Formula; Space group; Theory; Remark; Result
Ti3NbMn2; P4/mmm, no. 123; r2SCAN meta-GGA; -; "interband imaginary permittivity ε″ at 0.5 eV 60; interband imaginary permittivity ε″ at 0.75 eV 48; interband imaginary permittivity ε″ at 1 eV 37; interband imaginary permittivity ε″ at 1.25 eV 33; interband imaginary permittivity ε″ at 1.5 eV 29; interband imaginary permittivity ε″ at 2 eV 22"
YMg3Ag2; C2/m; r2SCAN meta-GGA; -; "reflectance (λ = 450 nm) 69 %; reflectance (λ = 550 nm) 69 %; reflectance (λ = 633 nm) 69 %; reflectance (λ = 650 nm) 69 %"
Ti(PO4)F; C2/c, no. 15; r2SCAN meta-GGA; -; elastic tensor component C46 -6.6 GPa
Y2Zr2S7; Imm2, no. 44; HSE06 hybrid DFT; -; calculated energy band gap 0.6 eV
C8H5FeNO2; P212121; r2SCAN+rVV10; -; "energy above the convex hull 319 meV atom⁻¹; atomisation energy per atom 5.36 eV per atom; crystal density 1.79 g/cm3"
Y2Zn3Ga; Pmm2, no. 25; r2SCAN meta-GGA; metallic, and in good metals electrons carry most of the heat; "Pugh's ductility index (B/G) 1.42; longitudinal wave velocity 4.96 km s⁻¹; S-wave velocity VS 2.99 km s⁻¹; average sound speed v_avg 3.30 km s⁻¹; ΘD 362 K; lower limit of lattice thermal conductivity 0.82 W m-1 K-1"
Hf2VFe3; R-3m, no. 166; r2SCAN meta-GGA; -; electronic density of states at the Fermi level N(EF) 0.68 per eV per atom
KVCl4; I4_1/amd, no. 141; r2SCAN+U+rVV10; -; "V NQCC (absolute value) 1.72 MHz; highest ν_NQR(V) 0.368 MHz; electric field gradient Vzz at Cl 9.02 ×10²¹ V/m²; asymmetry parameter η of the Cl EFG tensor 0.14; Cl NQCC (absolute value) 17.8 MHz; highest ν_NQR(Cl) 8.93 MHz"
FeHf2F11; Ibam, no. 72; r2SCAN+U shifted to the HSE06 gap; -; "a-axis refractive index at 589 nm 1.54; refractive index nb at 589 nm 1.57; refractive index along the c axis at 589 nm 1.57"
SrCo(CO3)2; P-1, no. 2; r2SCAN+U; -; "dNN(C–O) 1.29 angstrom; dNN(Co–O) 2.10 angstrom; dNN(Sr–O) 2.54 angstrom"
ordered Ba0.5Sr0.5AgBi; P-3m1, no. 164; r2SCAN+rVV10; -; "interband imaginary permittivity ε″ at 3 eV 12; interband imaginary permittivity ε″ at 5 eV 6.2"
Sc2CBr2; P-3m1, no. 164; r2SCAN+rVV10; -; "energy above the convex hull 0.0 meV atom⁻¹; atomisation energy per atom 5.35 eV per atom; crystal density 4.37 g/cm3"
C5A3 (Ca5Al6O14); -; r2SCAN meta-GGA; -; "n-type DOS effective mass 0.45 mₑ; conduction band effective density of states Nc at 300 K 7.6e+18 per cm³; energy distance from the lowest conduction band to the next 1.32 eV; valence-band hole effective mass 16 mₑ; hole DOS mass mdh 15 mₑ; 300 K effective density of valence-band states NV 1.4e+21 per cm³"
Sr2YCu2CoO7; Ima2; r2SCAN+U; -; "Pugh's ductility index (B/G) 2.04; longitudinal wave velocity 6.16 km s⁻¹; S-wave velocity VS 3.35 km s⁻¹; average sound speed v_avg 3.74 km s⁻¹; ΘD 476 K; lower limit of lattice thermal conductivity 1.3 W m-1 K-1"
AgCd3Br8; C2/m; HSE06 hybrid DFT; -; "largest unsigned sphere-projected magnetic moment among silver sites 0.32 Bohr magnetons; largest unsigned sphere-projected magnetic moment among bromine sites 0.15 Bohr magnetons"
NbSiTe; P4/nmm; r2SCAN+rVV10; -; resistivity–mean free path product along the worst axis 80.8 ×10⁻¹⁶ Ω m²